Relaxed structures from a DFT study of interstitial H near the interface of amorphous Al2O3 on ZnO(11-20)

They can include metastable forms and reference structures, such as a clean host or a free molecule. Learned potentials proposed many of the starting structures, and made any amorphous part.

A periodic cell (Al100HO278Zn128, net moment 1 μB), relaxed in HSE06:
507
Lattice="11.2082 10.4233 0 -11.2082 10.4233 0 0 0 24.4161" pbc="T T T"
Zn -3.682 13.136 0.243
Zn 7.527 13.136 0.244
O -7.264 7.173 0.497
O 3.943 7.173 0.497
O -1.536 1.751 0.575
Zn 3.836 5.168 0.6
O -3.654 10.052 0.574
O 7.555 10.052 0.573
Zn -1.659 10.215 0.576
Zn 9.549 10.216 0.576
O -1.533 12.173 0.574
Zn 3.836 15.591 0.599
O -3.653 4.613 0.712
O 1.863 4.64 0.737
O -3.653 15.036 0.709
O 1.864 15.062 0.736
Zn 1.857 2.634 0.774
O -1.737 7.296 0.817
Zn -3.581 7.933 0.795
Zn 1.993 7.927 0.762
Zn 7.629 7.931 0.792
O -9.208 9.824 0.812
O 2 9.824 0.813
O -7.43 12.517 0.825
O 3.779 12.517 0.825
Zn 1.858 13.057 0.774
O -1.736 17.718 0.817
Zn 1.993 18.349 0.76
Zn -1.896 5.26 0.909
Zn -7.464 10.506 0.909
Zn 3.745 10.506 0.909
Zn -1.896 15.682 0.909
Zn -6.38 7.821 2.247
Zn 4.827 7.82 2.248
O -4.492 12.514 2.195
O 6.716 12.514 2.197
Zn -0.862 2.536 2.252
O 4.726 4.661 2.278
Zn -4.57 5.213 2.258
O -4.524 7.216 2.342
O 6.683 7.215 2.337
O -6.34 9.812 2.325
O -0.828 9.787 2.332
O 4.868 9.811 2.325
O 10.38 9.788 2.332
Zn -10.176 10.417 2.35
Zn -4.483 10.559 2.287
Zn 6.725 10.56 2.286
Zn -0.862 12.958 2.251
O 4.726 15.084 2.277
Zn -4.57 15.635 2.256
O 1.04 1.987 2.38
O -0.805 4.538 2.357
O 1.122 7.195 2.422
Zn -0.734 7.83 2.414
Zn 1.032 10.417 2.35
O 1.041 12.409 2.379
Zn -6.334 13.114 2.382
Zn 4.874 13.114 2.382
O -0.805 14.96 2.356
O 1.123 17.618 2.421
Zn -0.732 18.254 2.412
Zn 1.033 5.24 2.457
Zn 1.033 15.663 2.456
O -1.731 1.977 3.927
O -3.623 4.608 3.922
O -7.296 7.219 3.899
O 3.912 7.22 3.902
Zn 7.624 7.818 3.95
O -3.598 9.804 3.891
O 7.611 9.806 3.89
O -7.303 12.405 3.942
O -1.73 12.398 3.927
O 3.905 12.405 3.942
Zn -3.595 13.054 3.856
Zn 7.614 13.056 3.856
O -3.622 15.029 3.918
Zn 3.872 15.663 3.949
Zn 2.024 2.585 3.98
O 2.019 4.569 3.998
Zn -1.747 5.18 3.989
Zn 3.872 5.24 3.95
O -1.717 7.165 3.989
Zn -3.586 7.816 3.959
Zn 2.044 7.847 4.018
O -9.182 9.82 3.983
O 2.025 9.82 3.983
Zn -7.304 10.417 3.953
Zn -1.73 10.418 3.957
Zn 3.903 10.417 3.952
Zn 9.48 10.419 3.957
Zn 2.024 13.007 3.98
O 2.019 14.991 3.996
Zn -1.747 15.603 3.988
O -1.716 17.588 3.986
Zn 2.046 18.271 4.016
Zn -0.778 2.574 5.549
Zn -4.497 10.406 5.54
Zn 6.712 10.411 5.538
O -4.495 12.389 5.512
O 6.714 12.394 5.516
Zn -0.778 12.996 5.549
O 1.097 1.963 5.604
O -0.778 4.555 5.587
O 4.816 4.58 5.556
Zn -4.518 5.201 5.553
Zn 1.088 5.187 5.625
O -4.505 7.182 5.588
O 1.107 7.17 5.622
O 6.704 7.179 5.574
Zn -6.372 7.802 5.552
Zn -0.77 7.788 5.597
Zn 4.839 7.803 5.554
O -6.367 9.78 5.557
O -0.783 9.772 5.575
O 4.841 9.782 5.556
O 10.426 9.774 5.575
Zn -10.121 10.406 5.601
Zn 1.084 10.405 5.601
O 1.097 12.386 5.603
Zn -6.363 13.019 5.563
Zn 4.845 13.021 5.562
O -0.777 14.977 5.585
O 4.815 15.005 5.555
Zn -4.516 15.621 5.55
Zn 1.088 15.609 5.622
O 1.109 17.592 5.617
Zn -0.765 18.214 5.591
O -3.568 4.542 7.15
O 7.649 9.755 7.15
Zn -3.548 12.97 7.139
Zn 7.66 12.984 7.141
O -3.562 14.95 7.14
O -1.679 1.931 7.19
Zn 2.048 2.569 7.222
O 2.036 4.55 7.229
Zn -1.695 5.156 7.228
Zn 3.902 5.18 7.197
O -1.695 7.139 7.214
O -7.295 7.159 7.181
O 3.922 7.163 7.19
Zn -3.562 7.776 7.211
Zn 2.046 7.779 7.245
Zn 7.661 7.777 7.184
O -9.172 9.758 7.203
O -3.56 9.754 7.153
O 2.033 9.761 7.205
Zn -7.302 10.386 7.175
Zn -1.69 10.367 7.229
Zn 3.899 10.395 7.168
Zn 9.52 10.371 7.229
O -1.676 12.35 7.19
O -7.289 12.369 7.176
O 3.918 12.377 7.177
Zn 2.043 12.993 7.223
O 2.032 14.974 7.23
Zn -1.694 15.576 7.227
Zn 3.898 15.601 7.194
O -1.683 17.56 7.209
Zn 2.04 18.2 7.244
Zn -0.732 2.522 8.812
O -0.756 4.502 8.837
O 4.839 4.529 8.81
Zn -4.494 5.153 8.767
O 6.752 7.098 8.803
Zn -0.744 7.746 8.821
Zn -6.35 7.767 8.802
Zn 4.87 7.762 8.81
O -6.351 9.743 8.774
O 10.458 9.725 8.848
O 4.852 9.758 8.766
Zn -4.473 10.347 8.796
Zn -10.098 10.372 8.83
Zn 1.105 10.375 8.833
Zn 6.736 10.363 8.787
O -4.455 12.332 8.781
O 6.753 12.343 8.781
Zn -0.737 12.943 8.815
Zn -6.322 12.97 8.782
Zn 4.885 12.982 8.783
O -0.759 14.926 8.841
O 4.84 14.965 8.811
Zn -4.491 15.548 8.758
Zn -0.747 18.169 8.824
O 1.15 1.932 8.864
Zn 1.112 5.132 8.873
O -4.479 7.134 8.855
O 1.125 7.119 8.871
O -0.755 9.725 8.851
O 1.147 12.359 8.867
Zn 1.109 15.556 8.874
O 1.125 17.544 8.877
O -3.545 4.486 10.334
O -3.55 14.901 10.336
O -1.614 1.838 10.446
Zn 3.907 5.116 10.44
O -7.254 7.117 10.43
O -1.653 7.067 10.427
O 3.924 7.093 10.425
H 5.9 8.466 10.433
O -9.164 9.711 10.412
O -3.516 9.677 10.37
O 2.045 9.712 10.411
O 7.719 9.713 10.363
Zn -7.307 10.366 10.378
Zn 3.899 10.376 10.383
O -1.622 12.25 10.445
O -7.222 12.352 10.406
O 3.986 12.361 10.406
Zn -3.484 12.921 10.38
Zn 7.728 12.926 10.38
Zn 3.914 15.557 10.442
O -1.677 17.497 10.428
Zn 2.112 2.528 10.491
O 2.033 4.52 10.497
Zn -1.669 5.071 10.497
Zn -3.518 7.71 10.471
Zn 2.071 7.746 10.471
Zn 7.671 7.717 10.459
Zn 2.113 12.962 10.49
O 2.041 14.955 10.497
Zn -1.678 15.497 10.499
Zn 2.085 18.168 10.472
Zn -1.639 10.253 10.555
Zn 9.596 10.267 10.556
O -6.285 9.725 11.935
Zn -0.576 2.37 12.029
Zn -4.406 5.076 12.014
O 4.91 9.757 11.961
O -4.413 12.25 12.05
O 6.797 12.257 12.05
Zn -0.581 12.789 12.022
Zn -4.408 15.487 12.022
O -0.686 4.346 12.086
Zn -0.752 7.607 12.09
Zn -6.338 7.732 12.072
Zn 4.88 7.73 12.058
Zn -4.396 10.218 12.073
Zn 6.812 10.227 12.075
O 1.303 12.211 12.149
Zn -6.323 12.907 12.081
Zn 4.886 12.908 12.084
O -0.684 14.768 12.082
O -6.317 14.927 12.094
O 4.895 14.935 12.096
Zn -0.755 18.031 12.085
O 1.306 1.783 12.153
Zn 1.155 5.085 12.23
O -4.479 7.062 12.243
O 1.213 7.151 12.244
O -0.691 9.591 12.214
Zn -10.009 10.233 12.159
Zn 1.195 10.236 12.155
Zn 1.155 15.51 12.23
O 1.213 17.575 12.24
O -0.689 20.014 12.217
O 6.731 7.029 12.291
O -3.196 4.123 13.137
O -3.187 14.537 13.135
O -1.989 6.5 13.21
O -3.138 9.25 13.192
O 8.064 9.246 13.191
O -8.543 9.399 13.22
O 2.655 9.405 13.225
O -1.974 16.923 13.221
O 2.464 4.168 13.402
O 3.75 6.778 13.401
O -1.904 11.949 13.425
O -7.481 12.019 13.385
O 3.724 12.031 13.392
O 9.301 11.952 13.424
Al -3.447 12.861 13.437
Al 7.76 12.868 13.439
O 2.464 14.592 13.399
O 3.746 17.197 13.41
Al -7.058 10.313 13.515
Al 4.133 10.325 13.545
Al 4.001 5.022 13.601
Al 7.862 7.546 13.603
Al -3.354 7.552 13.587
Al 2.285 7.751 13.585
Al 4 15.443 13.603
Al 2.282 18.172 13.587
Al -1.549 4.816 13.651
Al -1.543 15.234 13.652
Al 2.179 2.392 13.765
Al 2.173 12.821 13.757
Al -1.622 9.935 13.911
Al 9.579 9.936 13.912
O 0.568 2.867 14.366
O 0.207 5.541 14.354
O 0.568 13.292 14.368
O 0.212 15.961 14.355
O -5.681 9.981 14.474
O 5.512 9.986 14.5
O -0.123 0.258 14.616
O -0.117 10.681 14.616
O -1.275 8.332 14.84
O -4.422 12.421 14.825
O 6.785 12.423 14.826
O -1.283 18.759 14.844
Al -0.82 1.945 14.851
Al -0.818 12.367 14.852
O -6.292 14.637 14.858
O 4.914 14.638 14.861
O -1.692 3.701 15.082
O 1.355 8.113 15.094
O -1.689 14.123 15.086
Al -0.077 17.486 15.149
O 1.347 18.538 15.088
Al -0.069 7.064 15.157
Al 1.279 4.343 15.296
O -3.693 7.318 15.335
O 7.52 7.317 15.348
Al 1.279 14.765 15.303
Al -4.423 10.69 15.389
Al 6.781 10.695 15.396
O -2.66 10.385 15.519
O 8.544 10.388 15.521
O 2.742 5.548 15.702
Al -10.232 9.852 15.712
Al 0.984 9.852 15.71
O -8.8 10.793 15.728
O 2.419 10.79 15.722
O 2.74 15.97 15.706
O 2.512 2.985 15.776
O 2.509 13.41 15.784
Al -5.059 13.64 15.955
Al 6.148 13.642 15.956
Al 3.777 4.15 16.257
O -4.35 4.853 16.259
O -6.234 7.702 16.335
O 4.976 7.701 16.337
Al -2.24 7.8 16.276
Al 3.776 14.574 16.262
O -4.351 15.275 16.261
Al -2.238 18.224 16.286
Al -4.904 6.523 16.434
Al 6.305 6.522 16.438
O -1.077 1.824 16.612
O -0.916 6.652 16.642
O -1.075 12.244 16.612
O -0.913 17.076 16.642
Al -1.236 3.58 16.783
Al -1.237 13.999 16.787
O 0.359 4.372 16.871
Al -8.055 11.932 16.858
Al 3.155 11.932 16.858
O -6.564 13.11 16.936
O 4.645 13.11 16.938
O 0.358 14.793 16.877
Al 3.439 6.74 16.98
Al 3.438 17.163 16.981
O -4.874 10.496 17.073
O 6.336 10.498 17.081
Al -1.759 10.61 17.084
Al 9.447 10.615 17.085
O -0.123 9.734 17.208
O -0.128 20.158 17.209
O -3.942 13.167 17.356
O 7.266 13.17 17.357
O 4.536 5.368 17.474
O 4.538 15.792 17.475
Al -6.189 9.127 17.616
Al 5.02 9.127 17.616
O 1.723 6.814 17.723
O -2.506 8.791 17.683
O 8.701 8.791 17.691
O 1.724 17.239 17.724
O -7.276 10.493 17.843
O 3.932 10.493 17.843
Al -3.79 4.568 17.916
Al -3.791 14.989 17.918
Al 0.179 5.91 17.979
O -4.01 6.577 18.004
Al 0.18 16.334 17.98
O -4.012 16.997 18.01
O -2.023 4.43 18.144
O -2.023 14.852 18.145
Al -4.184 11.681 18.228
Al 7.026 11.686 18.232
O -7.349 7.905 18.398
O 3.858 7.904 18.397
O -9.058 12.035 18.441
O 2.149 12.032 18.439
O -2.533 11.159 18.619
O 8.676 11.163 18.621
O 2.769 4.161 18.884
Al -3.629 8.084 18.867
Al 7.576 8.082 18.871
Al -0.114 9.039 18.858
O 2.77 14.584 18.881
Al -0.117 19.462 18.859
Al 4.496 4.487 19.033
Al 4.497 14.911 19.034
Al 1.32 3.058 19.116
O -0.522 7.316 19.124
Al 2.344 7.661 19.138
O -5.076 9.095 19.135
O 6.13 9.092 19.138
Al 1.32 13.48 19.113
O -0.522 17.739 19.124
Al 2.344 18.086 19.139
Al -8.38 10.567 19.183
Al 2.828 10.566 19.183
O -4.957 14.589 19.232
O 6.253 14.592 19.232
O -9.586 9.256 19.297
O 1.624 9.254 19.298
O -0.344 2.394 19.37
O 0.378 4.756 19.4
O -0.345 12.818 19.366
O 0.38 15.18 19.404
Al -1.245 3.954 19.735
Al -1.245 14.378 19.737
O -4.92 11.895 19.914
O 6.288 11.897 19.916
Al -1.526 11.693 20.079
Al 9.682 11.693 20.082
O -0.824 9.958 20.194
O 10.383 9.957 20.196
O -2.568 2.782 20.304
O -2.567 13.204 20.303
Al -5.488 10.254 20.431
Al 5.72 10.255 20.432
O 2.178 6.651 20.482
O -3.061 7.73 20.49
O 8.147 7.73 20.493
Al -4.24 13.554 20.509
Al 6.968 13.556 20.51
O 2.178 17.076 20.482
Al -1.414 6.963 20.636
O -7.292 10.309 20.641
O 3.916 10.31 20.641
Al -1.414 17.385 20.637
Al 2.327 4.817 20.671
Al 2.323 15.24 20.667
O 4.189 4.737 20.778
O 4.188 15.161 20.777
O 1.761 3.055 20.884
O -1.743 5.236 20.892
O 1.762 13.477 20.881
O -1.743 15.659 20.893
O -4.335 4.375 21.798
O -0.181 7.626 21.761
O -4.573 9.65 21.819
O 6.636 9.651 21.819
O -4.334 14.796 21.797
O -0.181 18.047 21.762
O -1.069 1.188 21.966
Al -0.331 9.947 21.952
O -9.825 10.59 22.02
O 1.384 10.591 22.021
O -1.067 11.611 21.964
Al -0.331 20.37 21.953
Al 5.285 5.078 22.094
O -5.752 6.838 22.134
O 5.457 6.837 22.136
Al 1.602 7.107 22.131
Al -4.112 7.783 22.098
Al 7.096 7.782 22.099
Al 5.284 15.502 22.093
Al 1.602 17.529 22.131
Al 1.648 1.968 22.202
Al 1.648 12.393 22.201
Al -8.067 10.116 22.319
Al 3.141 10.117 22.319
O 1.835 5.29 22.362
O 1.833 15.712 22.36
Al -2.562 4.946 22.485
O -8.273 8.28 22.518
O 2.935 8.28 22.517
Al -2.562 15.368 22.487
O -7.905 11.998 22.706
O 3.303 11.999 22.707
O -2.737 6.788 22.77
O -2.738 17.21 22.773
O -2.416 3.315 23.104
O -2.417 13.737 23.104
Al -1.086 2.279 23.364
Al -6.631 7.926 23.388
Al 4.577 7.926 23.388
O -1.042 9.23 23.424
Al -1.085 12.702 23.363
O -1.041 19.653 23.425
O 0.679 2.747 23.498
Al -0.984 7.37 23.533
O 0.679 13.174 23.496
O -6.579 14.59 23.488
O 4.629 14.59 23.488
Al -0.983 17.792 23.533
O -0.898 5.333 23.579
O -6.692 9.811 23.555
O 4.516 9.812 23.555
Al -4.849 10.161 23.586
Al 6.359 10.162 23.586
O -5.085 11.994 23.62
O 6.124 11.995 23.621
O -0.899 15.755 23.579
Al -6.653 12.815 23.655
Al 4.556 12.816 23.655
Al 0.85 5.123 23.768
O -4.821 8.251 23.784
O 6.386 8.252 23.784
Al 0.849 15.541 23.766
O 0.877 7.009 23.901
O 0.877 17.43 23.901
